the reaction CH3OH* → CH2OH* + H* on Mo(321) was studied in rev-vdW-DF2, where its C-H bond length in the transition state (breaking bond) equals 1.49 Å, its ν_imag of the transition state (magnitude, slab frozen) equals 1009 cm^-1, its q_ads(TS), net Bader charge equals -0.35 e and its zero-point vibrational energy correction to the forward reaction barrier equals -0.17 eV. Within rev-vdW-DF2, CH3CH* dissociation to CH2CH* + H* at the (211) surface of iridium is found to have a C-H bond length in the transition state (breaking bond) of 1.49 Å, a ν_imag of the transition state (magnitude, slab frozen) of 685 cm^-1, a q_ads(TS), net Bader charge of -0.12 e and a zero-point vibrational energy correction to the forward reaction barrier of -0.10 eV.